Computed values

Al(CH₃)₃* → Al(CH₃)₂* + CH₃* step on a mixed Al/Co-terminated CoAl(110) slab carrying 6.6 co-adsorbed Cl per nm², slab cell with a surface area of 0.91 nm² by r2SCAN+rVV10//rev-vdW-DF2 (remark: this method puts whole depositions too far uphill; the slab's lower magnetic state isn't used) => reaction energy with each species adsorbed separately -0.78 eV
a-La₂Si₂O₇, reaction Si-O + CH3OH → Si-OCH3 + H-O of one molecule with one Si-O bond, at a 1.64 Å scissile bond chosen as representative, where the attacked silicon has 4 O ligands and the leaving oxygen binds 1 Si and 2 La at 86° and 165° to the bond by PBE0-D3(BJ) on r2SCAN+rVV10 geometries (remark: the same calculation in r2SCAN+rVV10 missed its lab check on reaction energies; a learned potential made the glass; other bonds change too; the search is unsure in glasses with a metal; the molecule splits at another bond first) => ΔEr with respect to the isolated gas molecule and the empty glass host (exothermic if < 0) 0.81 eV
reaction CO* → C* + O* on Al-terminated γ-TiAl(110) precovered with 17.5 Al per nm², slab cell with a surface area of 1.37 nm² by r2SCAN+rVV10//rev-vdW-DF2 (remark: not checked against measurements; the slab's lower magnetic state isn't used) => reaction energy with each species adsorbed separately -1.81 eV
TiN(100) surface without adsorbates, reaction WF5* → WF4* + F* (further dissociation; following WF6 → WF5* + F*; the grafted W is bonded to one N of the surface), in-plane supercell area 1.16 nm² by r2SCAN+rVV10 (remark: not checked against measurements; its electronic state is in doubt) => reaction energy, E(products) − E(reactants) 0.53 eV, ΔE to the best-site product found 0.38 eV